Computed values

Crystal & Case & Functional & Remark & Areal density of contacts from the film's O to the electrode's W [per nm²] & Shortest length of contacts from the film's O to the electrode's W [Å] & Mean length of contacts from the film's O to the electrode's W [Å] & Areal density of contacts from the film's Zr to the electrode's W [per nm²] & Shortest length of contacts from the film's Zr to the electrode's W [Å] & Mean length of contacts from the film's Zr to the electrode's W [Å] \\
\hline
a shorted capacitor of polar (Pca21) Hf0.5Zr0.5O2 (001) between W(110) electrodes & 8 cation planes thick, ordered alloy, bcc W strained to fit the film, abrupt single-domain model, polarization counted from cubic fluorite, with Sc in place of all the outermost cations and 1/2 O removed for each outermost cation at its top interface, polarized toward the top interface, at the interface that the polarization points away from & r²SCAN+rVV10 & not checked against measurements; the film became distorted at an interface & 18.9 & 2.08 & 2.18 & 13.9 & 2.91 & 3.38 \\